Computed values

Q: What does DFT-LDA give for orthorhombic NiSi3TaZr (space group Amm2)?
A: The V/N is 15.0 Å³/atom.